First-principles data

oxidative reaction of H₂O₂ with the Si–H bond of the silicon model cluster Si(SiH₃)₂(OH)–H in aqueous medium, 1 M etchant, +3 explicit H2O, multi-step oxidation by ωB97M-V/SMD//B3LYP-D4 (remark: this method missed its lab check) -> electronic energy of the first transition state relative to the separated reactants (Si-O forms and H transfer) 18.0 kJ/mol, electronic energy of the intermediate relative to the separated reactants (adduct) 17.1 kJ/mol, electronic energy of the second transition state relative to the separated reactants (H-O forms, Si-H breaks, O-O breaks and H transfer) 68.4 kJ/mol
hydrolysis of the silicon-oxygen (Si-O) bond of the SiO₂ model cluster SiF₃-OSiH₃ in water, promoted by ethanoic acid, microsolvated by 3 extra waters, 1 mol/L etchant, associative route by ωB97M-V/SMD//B3LYP-D4 (remark: this method missed its lab check; no saddle was found, so a constrained structure stands in for it) -> electronic energy of the first transition state relative to the separated reactants (Si-O forms) -27.9 kJ/mol